PBE0@PBE gives Cd8S3Te5 (space group P3m1) a theoretical smallest direct gap of 1.473 eV.
r2SCAN meta-GGA predicts that rhombohedral ordered Ge1.5Si1.5N4 (space group R3) (on the lattice of Hf3Si3N8) has a theoretical smallest direct gap of 0.908 eV.